DFT results

Ca₂H₂BrI (P4mm, tetragonal)
functional: HSEsol
calculated E_g: 4.45 eV